{"compound": "diamond-cubic germanium", "system": "carbon–sulfur defect pair (C_Ge–S_Ge), at the measured lattice, charge +1, spin 1/2, about C3v symmetry, nucleus: Ge with 1 C at 2.00 Å and 3 Ge at 2.46 to 2.50 Å, 2.0 Å from the atom with the most spin, mean of 3 alike", "method": "HSE06", "remark": "the isotropic part lacks core polarization", "isotropic hyperfine coupling A_iso of the ⁷³Ge nucleus [MHz]": 12.5, "⁷³Ge dipolar hyperfine constant T (A∥ = a_iso + 2T) [MHz]": -0.54}
{"compound": "rutile GeO2", "space_group": "P42/mnm", "system": "Os on Ge's site, charge 0, spin 1, about D2h symmetry, nucleus: Ge with 6 O at 1.86 to 1.91 Å, 3.46 Å from the atom with the most spin, mean of 4 alike", "method": "DD-PBE0 on HSE06 geometries", "remark": "the isotropic part lacks core polarization", "isotropic hyperfine coupling A_iso of the ⁷³Ge nucleus [MHz]": -3.25, "⁷³Ge dipolar hyperfine constant T (A∥ = a_iso + 2T) [MHz]": -0.21}